## LaRh₂P₂ (space group P4/nmm, no. 129), (100) facet, 10.4 Å film
vdW-DF3-opt2 results
work function: 4.14 eV

## U₂Ir₂Sn (space group P4/mbm, no. 127), (100) facet, 11.4 Å film
rVV10 results
work function: 3.51 eV

## LaFe2Si (space group R3m), (11-20) surface, 3.9 Å film
mBEEF results
remark: doubtful
work function: 3.92 eV

## Ag5Cu (space group P-3m1), (11-20) surface, 8.5 Å film
r2SCAN results
remark: doubtful
work function: 4.17 eV